Calculated properties

Within DFT-PBEsol, Pb4Sc2Y (Immm) is found to have a ρ_calc of 8.879 g cm⁻³, a mean nearest-neighbour distance of 3.072 Å, a lattice parameter a of 3.930 Å, a lattice parameter b of 4.449 Å, a length of lattice vector c of 21.56 Å and a mean distance between the Pb site and its first-shell neighbors of 3.063 Å.

TiHf3C2Se2 (P-3m1) was studied in DFT (r2SCAN), where its ρ_calc equals 10.44 g cm⁻³, its mean nearest-neighbour distance equals 2.383 Å, its lattice parameter a equals 3.395 Å, its length of lattice vector c equals 24.40 Å and its ⟨d⟩ from the Se site to its 6 NNs equals 2.730 Å.

VCsN2 (Fd-3m) (-0.5% [110] uniaxial strain) was studied in hybrid DFT (HSE06), where its ρ_calc equals 4.968 g cm⁻³, its mean nearest-neighbour distance equals 2.198 Å, its shortest N nearest-neighbour distance equals 1.790 Å, its distance from nitrogen to the furthest atom in its first coordination sphere equals 1.793 Å and its average transverse strain equals 0.151 %.

Within DFT (r2SCAN), In4AuAgZr2 (Amm2) is found to have a ρ_calc of 9.424 g cm⁻³, a mean nearest-neighbour distance of 2.950 Å, a lattice parameter a of 4.689 Å, a lattice parameter b of 6.748 Å, a length of lattice vector c of 10.54 Å and a ⟨d⟩ from the In site to its 11 NNs of 3.067 Å.

IrCoRhV (Pmmm) was studied in DFT-PBEsol, where its ρ_calc equals 13.45 g cm⁻³, its mean nearest-neighbour distance equals 2.587 Å, its lattice parameter a equals 3.600 Å, its lattice parameter b equals 3.718 Å, its length of lattice vector c equals 3.737 Å and its ⟨d⟩ from the Ir site to its 12 NNs equals 2.606 Å.

AlWTiHf2N5 (Imm2) was studied in DFT-PBEsol, where its ρ_calc equals 11.26 g cm⁻³, its mean nearest-neighbour distance equals 2.115 Å, its lattice parameter a equals 3.018 Å, its lattice parameter b equals 4.344 Å, its length of lattice vector c equals 15.43 Å and its ⟨d⟩ from the Al site to its 6 NNs equals 2.071 Å.

Within DFT (r2SCAN), Pt4Co2Pd2Fe (Cm) is found to have a ρ_calc of 15.19 g cm⁻³, a mean nearest-neighbour distance of 2.660 Å, a lattice parameter a of 8.561 Å, a lattice parameter b of 3.817 Å, a length of lattice vector c of 8.176 Å and a β angle of the conventional unit cell of 107.3 °.

SnAlZr6C2 (Fm-3m) was studied in DFT (r2SCAN), where its ρ_calc equals 6.367 g cm⁻³, its mean nearest-neighbour distance equals 2.457 Å, its lattice parameter a equals 9.078 Å and its ⟨d⟩ from the Zr site to its 2 NNs equals 2.269 Å.

AuNaSe (Cmcm) was studied in hybrid DFT (HSE06), where its ρ_calc equals 6.328 g cm⁻³, its mean nearest-neighbour distance equals 2.598 Å, its lattice parameter a equals 5.745 Å, its lattice parameter b equals 7.332 Å, its length of lattice vector c equals 7.449 Å and its ⟨d⟩ from the Na site to its 13 NNs equals 3.532 Å.

Within DFT (r2SCAN), Ta3Ti3C4 (P3m1) is found to have a ρ_calc of 9.509 g cm⁻³, a mean nearest-neighbour distance of 2.127 Å, a lattice parameter a of 3.112 Å, a length of lattice vector c of 15.29 Å and a mean distance between the Ta site and its first-shell neighbors of 2.221 Å.

Within DFT (r2SCAN), PbGaMg4 (R-3m) is found to have a ρ_calc of 4.247 g cm⁻³ and a mean nearest-neighbour distance of 2.798 Å.

Within DFT (r2SCAN), Sn3CdS4 (P-43m) is found to have a ρ_calc of 3.897 g cm⁻³, a mean nearest-neighbour distance of 2.665 Å, a lattice parameter a of 6.336 Å and a ⟨d⟩ from the Sn site to its 4 NNs of 2.801 Å.

Within DFT (r2SCAN), La2Co2PbGe3Si2 (Iba2) is found to have a ρ_calc of 7.564 g cm⁻³, a mean nearest-neighbour distance of 2.463 Å, a lattice parameter a of 6.244 Å, a lattice parameter b of 12.44 Å and a length of lattice vector c of 9.913 Å.

Within HSE06+D3, C2H9N4O4As (Cc) is found to have a ρ_calc of 2.060 g cm⁻³, a mean nearest-neighbour distance of 1.162 Å, a lattice parameter a of 6.588 Å, a lattice parameter b of 6.766 Å, a length of lattice vector c of 16.58 Å and a β angle of the conventional unit cell of 95.83 °.

Y4AlAs5 (I4/m) was studied in DFT (r2SCAN), where its ρ_calc equals 5.320 g cm⁻³, its mean nearest-neighbour distance equals 2.776 Å, its lattice parameter a equals 9.040 Å, its length of lattice vector c equals 5.785 Å and its ⟨d⟩ from the As site to its 6 NNs equals 2.872 Å.

Within DFT-PBEsol, VSi4C4Sn (Cm) is found to have a ρ_calc of 4.588 g cm⁻³, a mean nearest-neighbour distance of 1.929 Å, a lattice parameter a of 11.32 Å, a lattice parameter b of 3.142 Å, a length of lattice vector c of 7.565 Å and a β angle of the conventional unit cell of 117.4 °.